r²SCAN+D3(BJ) gives a neutral carbon monovacancy (site 1 of 2) in orthorhombic C₃N in Cmmm (32-atom cell, C-rich) a formation energy E_f of 7.9 eV.
HSE06 hybrid DFT gives a neutral chromium monovacancy in rhombohedral CrSnO₂ in R-3m (28-atom cell, from the pure elements) (remark: doubtful: it includes the strain energy of another functional's geometry) a formation energy E_f of 6.4 eV.